Compound  Symmetry  Case  Method  Remark  Result
4H-SiC  #186  sulfur-for-carbon substitution (SC), 4H polytype, charge +1, spin 1/2, on the hexagonal site of C, about Cs symmetry, nucleus: S with 4 Si at 2.18 to 2.31 Å, part of the defect, 2.31 Å from the atom with the most spin  DD-PBE0 on HSE06 geometries  -  e²Qq/h of ³³S 5.01 MHz; net unpaired spin inside the atomic Voronoi polyhedron 0.025 electrons
cubic C  #227  substitutional sulfur adjacent to substitutional sulfur (SC–SC), charge -1, spin 1/2, about Cs symmetry, nucleus: S with 6 C at 1.66 to 2.10 Å and 1 S at 2.35 Å, part of the defect and with the most spin  DD-PBE0 on HSE06 geometries  -  e²Qq/h of ³³S 32.0 MHz; net unpaired spin inside the atomic Voronoi polyhedron 0.277 electrons
β-Ga2O3  C2/m  Fe on Ga's site next to S on O's site, charge 0, spin 5/2, on the O site with 3 Ga at a mean 1.91 Å and the Ga site with 6 O at a mean 2.00 Å, about C1 symmetry, nucleus: S with 2 Ga at 2.18 to 2.28 Å and 1 Fe at 2.31 Å, part of the defect, 2.31 Å from the atom with the most spin  r2SCAN on HSE06 geometries  -  e²Qq/h of ³³S -7.86 MHz; net unpaired spin inside the atomic Voronoi polyhedron 0.154 electrons
α-Al2O3  #167  sulfur-for-oxygen substitution (SO), charge +1, spin 1/2, about C2 symmetry, nucleus: S with 4 Al at 2.13 to 2.28 Å, part of the defect and with the most spin  HSE06  this charge is never the stable one  e²Qq/h of ³³S -40.8 MHz; asymmetry parameter of the electric-field-gradient (EFG) tensor 0.07; net unpaired spin inside the atomic Voronoi polyhedron 0.636 electrons; spin-up minus spin-down s occupation in the atom's PAW sphere 0.015 electrons; PAW-sphere p spin population of the atom 0.442 electrons; Nd↑ − Nd↓ in the atom's PAW sphere 0.001 electrons